DFT results

| crystal | space group | case | method | remark | result |
|---|---|---|---|---|---|
| wurtzite AlN | P63mc | Se on N's site, charge 0, spin 1/2, about Cs symmetry, nucleus: N with 4 Al at 1.86 to 1.90 Å, 1.88 Å from the atom with the most spin, mean of 2 alike | PBEsol on HSE06 geometries | - | isotropic ¹⁴N hyperfine coupling a 34.8 MHz; axial ¹⁴N hyperfine coupling b (A∥ = a + 2b) 1.75 MHz; quadrupole coupling eQVzz/h of ¹⁴N -0.65 MHz; net spin on the atom (in its Voronoi cell) 0.050 electrons |
| wurtzite gallium nitride | - | O–Fe complex ($\mathrm{O_{N}}$–$\mathrm{Fe_{Ga}}$), charge +1, spin 5/2, about Cs symmetry, nucleus: N with 1 Fe at 1.94 Å and 3 Ga at 1.95 to 1.96 Å, 1.94 Å from the atom with the most spin | DD-PBE0 on HSE06 geometries | - | isotropic ¹⁴N hyperfine coupling a 4.80 MHz; axial ¹⁴N hyperfine coupling b (A∥ = a + 2b) 0.98 MHz; quadrupole coupling eQVzz/h of ¹⁴N -0.60 MHz; net spin on the atom (in its Voronoi cell) 0.193 electrons |
| zinc-blende GaAs | F-43m | N on As's site next to Se on As's site, charge 0, spin 1/2, about Cs symmetry, nucleus: N with 4 Ga at 2.04 to 2.07 Å, part of the defect, 2.04 Å from the atom with the most spin | PBEsol on HSE06 geometries | this charge is never the stable one; the cell is far too small for this state | isotropic ¹⁴N hyperfine coupling a 99.8 MHz; axial ¹⁴N hyperfine coupling b (A∥ = a + 2b) 0.33 MHz; quadrupole coupling eQVzz/h of ¹⁴N -0.16 MHz; net spin on the atom (in its Voronoi cell) 0.052 electrons |
| h-boron nitride | - | vacancy–C complex ($\mathrm{Va_{B}}$–$\mathrm{C_{B}}$), at the measured lattice, charge -1, spin 1/2, about Cs symmetry, nucleus: N with 2 B at 1.39 Å, with the most spin | DD-PBE0 on HSE06 geometries | - | isotropic ¹⁴N hyperfine coupling a 107 MHz; axial ¹⁴N hyperfine coupling b (A∥ = a + 2b) 22.8 MHz; quadrupole coupling eQVzz/h of ¹⁴N -0.80 MHz; net spin on the atom (in its Voronoi cell) 0.460 electrons |
| beta-Si3N4 | P63/m | Ge on Si's site next to Ge on Si's site, charge -1, spin 1/2, about C1 symmetry, nucleus: N with 2 Si at 1.65 to 1.68 Å and 1 Ge at 1.91 Å, 1.91 Å from the atom with the most spin | HSE06 | this charge is never the stable one | isotropic ¹⁴N hyperfine coupling a 86.6 MHz; axial ¹⁴N hyperfine coupling b (A∥ = a + 2b) 7.03 MHz; quadrupole coupling eQVzz/h of ¹⁴N -1.88 MHz; field-gradient asymmetry η 0.20; net spin on the atom (in its Voronoi cell) 0.162 electrons; net s spin on the atom (in its PAW sphere) 0.028 electrons |
| Si2N2O | Cmc21 | Al on Si's site next to O on N's site, charge -1, spin 1/2, about C1 symmetry, nucleus: N with 3 Si at 1.72 to 1.75 Å, 1.75 Å from the atom with the most spin | r²SCAN on HSE06 geometries | this charge is never the stable one; in a test radical the isotropic part was over 25% off the all-electron value | isotropic ¹⁴N hyperfine coupling a 28.9 MHz; axial ¹⁴N hyperfine coupling b (A∥ = a + 2b) 2.91 MHz |
| c-indium(III) oxide | - | N–Ga complex ($\mathrm{N_{O}}$–$\mathrm{Ga_{In}}$), charge +2, spin 1/2, on the In site with 6 O at a mean 2.19 Å, about C1 symmetry, nucleus: N with 1 O at 1.36 Å, 1 Ga at 1.92 Å and 1 In at 2.54 Å, part of the defect and with the most spin | DD-PBE0 on HSE06 geometries | - | isotropic ¹⁴N hyperfine coupling a 30.0 MHz; axial ¹⁴N hyperfine coupling b (A∥ = a + 2b) 35.7 MHz; quadrupole coupling eQVzz/h of ¹⁴N -5.05 MHz; net spin on the atom (in its Voronoi cell) 0.709 electrons |
| periclase (magnesium oxide) | - | vacancy–N complex ($\mathrm{Va_{Mg}}$–$\mathrm{N_{O}}$), charge -1, spin 1, about C2v symmetry, nucleus: N with 5 Mg at 2.19 to 2.24 Å, part of the defect and with the most spin | DD-PBE0 on HSE06 geometries | - | isotropic ¹⁴N hyperfine coupling a 14.7 MHz; axial ¹⁴N hyperfine coupling b (A∥ = a + 2b) -20.2 MHz; quadrupole coupling eQVzz/h of ¹⁴N -7.56 MHz; net spin on the atom (in its Voronoi cell) 1.676 electrons |
| hafnia (HfO$_{2}$) | Pca2$_{1}$, No. 29 | H–N complex ($\mathrm{H_{i}}$–$\mathrm{N_{O}}$), charge -1, spin 1/2, on the O site with 3 Hf at a mean 2.10 Å, about C1 symmetry, nucleus: N with 1 H at 1.02 Å and 3 Hf at 2.09 to 2.24 Å, part of the defect, 3.46 Å from the atom with the most spin | DD-PBE0 on HSE06 geometries | this charge is never the stable one; the electron may be partly the host's own | isotropic ¹⁴N hyperfine coupling a -0.13 MHz; axial ¹⁴N hyperfine coupling b (A∥ = a + 2b) 0.13 MHz; quadrupole coupling eQVzz/h of ¹⁴N 2.50 MHz; net spin on the atom (in its Voronoi cell) 0.001 electrons |